Simulation summary

SG4 predicts that alpha-W₂C (P-3m1) has a density of states within about 0.2 eV of the Fermi level of 0.474 states/eV per atom, a mean Fermi velocity of 6.866 10⁵ m/s, a Drude plasma energy (mean over directions) of 7.138 eV, a Drude plasma energy (in the basal plane) of 6.543 eV, a Drude plasma energy (along c) of 8.199 eV and a resistivity times mean free path, ρλ (mean over directions) of 7.220 10⁻¹⁶ Ω m².
LDA gives HfNbSi (Ima2) a density of states within about 0.2 eV of the Fermi level of 0.593 states/eV per atom.
LDA predicts that NbVMo2 (F-43m) has a density of states within about 0.2 eV of the Fermi level of 0.686 states/eV per atom and a mean Fermi velocity of 6.723 10⁵ m/s.
optB88-vdW gives Ir₂CuZn (P4mm) (-1.5% uniaxial strain along [100]) a density of states within about 0.2 eV of the Fermi level of 0.702 states/eV per atom, a mean Fermi velocity of 3.588 10⁵ m/s, an energy relative to the unstrained cell of 2.692 meV/atom and a uniaxial stress, positive in tension of -4.396 GPa.
HSE06 predicts that TiMoCu (P4/nmm) (+1.5% biaxial strain in the (100) plane, other dimensions held) has a density of states within about 0.2 eV of the Fermi level of 0.388 states/eV per atom.
SCAN predicts that CaRu2GeP (I4mm) has a density of states within about 0.2 eV of the Fermi level of 0.476 states/eV per atom.
vdW-DF3-opt2 gives ScZrRhCu (F-43m) (+2.25% biaxial strain in the (001) plane, other dimensions held) a density of states within about 0.2 eV of the Fermi level of 0.789 states/eV per atom, a mean Fermi velocity of 3.745 10⁵ m/s, an energy relative to the unstrained cell of 13.93 meV/atom and a mean in-plane stress, positive in tension of 5.970 GPa.
PBEsol gives LuMo₅ (P4/mmm) (+1% uniaxial strain along [100]) a density of states within about 0.2 eV of the Fermi level of 0.745 states/eV per atom, an energy relative to the unstrained cell of 1.517 meV/atom and a uniaxial stress, positive in tension of 2.887 GPa.
LDA gives MgLa3Y2 (P4/mmm) a density of states within about 0.2 eV of the Fermi level of 1.417 states/eV per atom.
rSCAN gives La4SiSeS2 (P2/m) (on the lattice of Y4SiSeS2) a density of states within about 0.2 eV of the Fermi level of 0.349 states/eV per atom.
optPBE-vdW predicts that Ni₃Sn (P6₃/mmc) has a density of states within about 0.2 eV of the Fermi level of 0.642 states/eV per atom.
PBEsol predicts that V₄SiSnC₂ (P-6m2) (on the lattice of V4GaSnC2) has a density of states within about 0.2 eV of the Fermi level of 0.710 states/eV per atom.
HSE06 gives TiCuAl₆ (Fm-3m) a density of states within about 0.2 eV of the Fermi level of 0.246 states/eV per atom, a shear modulus (Hill average) of 62.88 GPa, a Young's modulus (Hill average) of 157.6 GPa, an elastic constant C11 of 170.3 GPa, an elastic constant C12 of 74.80 GPa and an elastic constant C44 of 75.58 GPa.
LDA (VWN) predicts that ordered Ba₂Zn₀.₅Cd₀.₅ (Cmmm) has a density of states within about 0.2 eV of the Fermi level of 1.077 states/eV per atom.
r²SCAN gives TiWB (Cmcm) a density of states within about 0.2 eV of the Fermi level of 0.470 states/eV per atom and a resistivity times mean free path, ρλ (mean over directions) of 11.57 10⁻¹⁶ Ω m².
LAK predicts that MoRuAu (I4mm) has a density of states within about 0.2 eV of the Fermi level of 0.888 states/eV per atom and a mean Fermi velocity of 2.547 10⁵ m/s.